formula  symmetry  functional  result
BaMg2In2  I4/mmm  r2SCAN  calculated density 4.62 g/cc; decomposition energy (negative if stable) -23 meV atom⁻¹; cohesive energy E$_c$ 2.47 eV atom⁻¹; total DOS at the Fermi energy 0.44 per eV per atom
ErPdPb  P-62m  r2SCAN  calculated density 12.06 g/cc; decomposition energy (negative if stable) -36 meV atom⁻¹; total DOS at the Fermi energy 0.29 per eV per atom
lutetium copper oxide (LuCu$_2$O$_4$)  I4$_1$/a  r2SCAN  calculated density 8.26 g/cc; decomposition energy (negative if stable) -65 meV atom⁻¹; cohesive energy E$_c$ 5.24 eV atom⁻¹
antiperovskite Y$_3$SnC  -  r2SCAN+rVV10  calculated density 5.71 g/cc; cohesive energy E$_c$ 5.65 eV atom⁻¹; total DOS at the Fermi energy 0.432 per eV per atom
Ba7 Ca2 Mn3 O20 V2  R$\bar{3}$m  r2SCAN+U  calculated density 5.33 g/cc; decomposition energy (negative if stable) -14 meV atom⁻¹
pyrochlore Cd$_2$Sb$_2$O$_7$  -  r2SCAN+rVV10  calculated density 7.12 g/cc; decomposition energy (negative if stable) -57 meV atom⁻¹; cohesive energy E$_c$ 4.17 eV atom⁻¹
P4 Si3  I$\bar{4}$2m  r2SCAN  calculated density 2.59 g/cc; decomposition energy (negative if stable) 21 meV atom⁻¹; cohesive energy E$_c$ 4.09 eV atom⁻¹
ordered Mg$_{0.2}$Zn$_{0.8}$S  P3m1  r2SCAN  calculated density 3.67 g/cc; decomposition energy (negative if stable) 18 meV atom⁻¹; cohesive energy E$_c$ 3.34 eV atom⁻¹
HfTi3O8  P-1  r2SCAN+rVV10  calculated density 6.17 g/cc; decomposition energy (negative if stable) 40 meV atom⁻¹; cohesive energy E$_c$ 7.15 eV atom⁻¹
Cu2InGaO4  P-3m1  r2SCAN  calculated density 6.34 g/cc; decomposition energy (negative if stable) 64 meV atom⁻¹; cohesive energy E$_c$ 4.39 eV atom⁻¹
Hf12Sn3IrO32  C2  r2SCAN  calculated density 9.15 g/cc; decomposition energy (negative if stable) 59 meV atom⁻¹; cohesive energy E$_c$ 7.04 eV atom⁻¹
Ir2 Nb1 O24 Sr7 Ti6  P1  r2SCAN  calculated density 6.08 g/cc; decomposition energy (negative if stable) 123 meV atom⁻¹; cohesive energy E$_c$ 6.23 eV atom⁻¹
intermetallic TmZr$_2$Pd$_9$  P4/mmm  r2SCAN  calculated density 11.19 g/cc; decomposition energy (negative if stable) -2 meV atom⁻¹; total DOS at the Fermi energy 0.11 per eV per atom
Sc5AsS4  C2/m  r2SCAN+rVV10  calculated density 3.93 g/cc; decomposition energy (negative if stable) 12 meV atom⁻¹; cohesive energy E$_c$ 5.68 eV atom⁻¹; total DOS at the Fermi energy 0.47 per eV per atom
Cd4MnIn2Te8  I-4m2  r2SCAN+rVV10  calculated density 5.66 g/cc; decomposition energy (negative if stable) 13 meV atom⁻¹; cohesive energy E$_c$ 2.76 eV atom⁻¹
Br2 Er2 N1  P$\bar{3}$m1  r2SCAN+rVV10  calculated density 7.87 g/cc; decomposition energy (negative if stable) -16 meV atom⁻¹; total DOS at the Fermi energy 0.27 per eV per atom